Computed values

Formula	Space group	System	Method	Remark	Result	observed
cubic Mg₄Se₃O	Pm3̄m, cubic	-	vdW-DF2	-	lowest photon energy hν with α ≥ 10 μm⁻¹ 3.257 eV; power reflection coefficient at 589 nm 20.62 %; real refractive index (589 nm) 2.660; 589 nm extinction coefficient 0.088; real refractive index (193 nm) 2.329; 193 nm extinction coefficient 1.825	-
Pd3Au8	C2/m	-	DFT-PBEsol	-	near-Fermi-level density of states (DOS, window half-width ≈ 0.4 eV) 0.330 states/eV per atom	-
trigonal ZnPbSeTe	P3m1, trigonal	2D sheet, 2 layers	r2SCAN+rVV10	-	theoretical Eg^dir 0.997 eV	-
Pt₂MnZr	-	(100) slab, about 8 Å thick, with Co for the outermost Mn	DFT-HSE06	doubtful	E_vac − EF 4.18 eV	-
rhombohedral Zr₆CI₁₂	R3̄, rhombohedral	substitutional Cl on the I site (3-fold site), 1 in 24	DFT-r2SCAN	-	substitution energy E_sub -0.96 eV	-
Ca3N2	P-3m1	(11-20) surface, 5.8 Å film	DFT-PBEsol	-	surface energy σ 1.25 J m-2	-
ThSi2-type YSi₂	-	(110) slab, 8.3 Å film	rev-vdW-DF2	-	E_vac − EF 4.06 eV	YSi2 (phase not stated): work function = 3.48 eV (thermionic emission)
RbK3Au2P2	Pm	neutral P vacancy (site 1 of 2), 32-atom cell	mTASK	-	total magnetization of the cell 1 μB; maximum spin magnetic moment on a single atom 0.015 μB	-
monoclinic Ti₃Zr₂Si₄	P2₁/c, monoclinic	-	vdW-DF-C09	-	near-Fermi-level density of states (DOS, window half-width ≈ 0.4 eV) 0.624 states/eV per atom	-
tetragonal ZnAu₂Pt	P4/mmm, tetragonal	-	DFT-r2SCAN	-	lattice parameter along the a axis 3.964 Å; c-axis lattice parameter 4.046 Å	-
orthorhombic Zr₃CAs	Cmcm, orthorhombic	substitutional P on the As site, 1 in 6	PET-OMat-S (machine-learned potential)	-	substitution energy E_sub -0.47 eV	-
hexagonal CrHfP	P6̄2m, hexagonal	(101̄0) slab, 11.4 Å film	DFT-r2SCAN	doubtful: it includes the strain energy of another functional's geometry	surface energy σ 2.12 J m-2	-
orthorhombic Hg₂CdSSe₂	Cmc2₁, orthorhombic	(100) slab, 12.8 Å film	DFT-r2SCAN	-	ionization potential 5.87 eV	-
rhombohedral ScAsO₃	R3m, rhombohedral	-	DFT-r2SCAN	-	lattice parameter along the a axis 5.760 Å; c-axis lattice parameter 7.631 Å	-
orthorhombic Mo₂VNbB₄	Amm2, orthorhombic	-	r2SCAN+SOC	-	near-Fermi-level density of states (DOS, window half-width ≈ 0.4 eV) 0.402 states/eV per atom	-
chalcopyrite MgSiP₂	I4̄2d, tetragonal	substitutional Ru on the Mg site, 1 in 10	PET-OMat-S (machine-learned potential)	-	substitution energy E_sub 2.11 eV	-
monoclinic Pt₃S₂Se₂Te₂	Cm, monoclinic	(010) slab, 7.7 Å film	DFT-PBEsol	-	E_vac − EF 5.13 eV	-
tetragonal CoRh₄V₄	I4/mmm, tetragonal	substitutional Au on the Rh site, 1 in 12	DFT-PBEsol	-	near-Fermi-level density of states (DOS, window half-width ≈ 0.4 eV) 1.111 states/eV per atom	-
monoclinic Ga₃Ni₂Ca₂	C2/m, monoclinic	(100) slab, 13.4 Å film	MACE-MPA-0 (machine-learned potential)	-	surface energy σ 0.85 J m-2	-
hexagonal IrLaGe	P6₃/mmc, hexagonal	(112̄0) slab, 4.3 Å film	HISS	doubtful	E_vac − EF 3.30 eV	-
cubic InRu₂Ta	Fm3̄m, cubic	(110) slab, 8.9 Å film	DFT-HSE06	-	E_vac − EF 4.43 eV	-
orthorhombic SrI₂	Pbca, orthorhombic	(010) slab, 7.6 Å film	DFT-HSE06	-	surface energy σ 0.12 J m-2	-
orthorhombic ordered Rb₀.₅K₀.₅Na₀.₅Li₀.₅Te	Pmm2, orthorhombic	-	DFT-r2SCAN	-	average volume per atom 34.0 A^3/atom	-
orthorhombic In₂AgSbTe₂	Cmc2₁, orthorhombic	(100) slab, 13.7 Å film	DFT-HSE06	-	theoretical bandgap energy 0.86 eV	-